Calculated properties

crystal, space group, functional, remark, threshold energy for direct absorption of 1 per micrometer [eV], computed offset of the absorption onset above the band gap [eV], threshold energy for direct absorption of 10 per micrometer [eV], optical absorption coefficient for vertical transitions at a wavelength of 589 nm [per μm], ideal PCE at 0.5 μm absorber thickness (direct transitions only) [%]
TlGd(PO4)2, "I-4m2, tetragonal", r²SCAN shifted to the HSE06 gap, -, 3.90, 0.47, 4.45, 0.00, 0.3
C16H13NO3S, "P-1, triclinic", r²SCAN+rVV10 shifted to the HSE06 gap, -, 4.05, 0.07, 4.15, 0.00, 0.0
Tb3Si2S8I, "C2/c, monoclinic", r²SCAN shifted to the HSE06 gap, 4f levels left out, 3.59, 0.20, 4.05, 0.00, 0.9
Ce(CN2)F, "Cmcm, orthorhombic", r²SCAN shifted to the HSE06 gap, -, 3.58, 0.05, 5.91, 0.00, 0.8
C7H12O4, P-1, r²SCAN+rVV10 shifted to the HSE06 gap, -, 5.70, 0.12, 7.35, 0.00, 0.0
cobalt iron chloride CoFeCl4, "P-42c, tetragonal", r²SCAN+U+rVV10 shifted to the HSE06 gap, -, 3.93, 0.54, 4.90, 0.00, 0.1
molybdenum oxide MoO3, "Pc, monoclinic", r²SCAN+rVV10 shifted to the HSE06 gap, -, 3.79, 0.12, 4.31, 0.00, 0.3
VP2O7, "Fdd2, orthorhombic", r²SCAN+U shifted to the HSE06 gap, -, 5.44, 1.19, 6.53, 0.00, 0.0
MnSe2O5, "Pbcn, orthorhombic", r²SCAN+U shifted to the HSE06 gap, -, 3.74, 0.18, 5.01, 0.00, 0.4
KBiF6, P42/mcm, r²SCAN shifted to the HSE06 gap, -, 5.51, 0.16, 5.84, 0.00, 0.0
MnCr(PO4)2, "P21/m, monoclinic", r²SCAN+U shifted to the HSE06 gap, -, 3.00, 0.01, 3.30, 0.00, 4.5
CO2, "P42/mnm, tetragonal", r²SCAN+rVV10 shifted to the HSE06 gap, -, 9.29, 0.86, 9.91, 0.00, 0.0
NaLi2AsI6, "R3, rhombohedral", r²SCAN shifted to the HSE06 gap with spin–orbit coupling, -, 2.80, 0.01, 2.97, 0.00, 6.9
potassium scandium indium bromide KScIn2Br6, "R-3, rhombohedral", r²SCAN+rVV10 shifted to the HSE06 gap, -, 3.59, 0.01, 3.68, 0.00, 0.9
CuHgPO4, C2/m, r²SCAN shifted to the HSE06 gap, -, 3.80, 0.02, 3.87, 0.00, 0.2
potassium sodium indium bromide KNaIn2Br4, "P2/m, monoclinic", r²SCAN+rVV10 shifted to the HSE06 gap, -, 3.34, 0.34, 3.87, 0.00, 2.2